Simulation summary

Within PBEsol, tetragonal Co2CaSi2 (I4/mmm, #139) is found to have a heat of formation of -0.68 eV/atom. Within r2SCAN, tetragonal ThGeTe (I4/mmm, #139) is found to have a heat of formation of -1.13 eV/atom. Within r2SCAN, trigonal Ba3Ga3Ge2TaO14 (P321, #150) is found to have a heat of formation of -2.59 eV/atom. Within r2SCAN+rVV10, cubic InMg2CsF6 (Fm-3m, #225) is found to have a heat of formation of -3.25 eV/atom. cubic Pt3Ac (Pm-3m, #221) was studied in r2SCAN, where its heat of formation equals -0.75 eV/atom. Within PBE, tetragonal PdZnCl5 (I-4, #82) is found to have a heat of formation of -0.70 eV/atom. Within r2SCAN+rVV10, trigonal YAgTe2 (P3m1, #156) is found to have a heat of formation of -1.05 eV/atom. umangite (Cu3Se2) was studied in rev-vdW-DF2, where its heat of formation equals -0.12 eV/atom. Experimentally, Cu3Se2 (P-421m) has a formation enthalpy of -96.8 kJ/mol (298.15 K, mean of direct synthesis calorimetry and electrochemical cell results).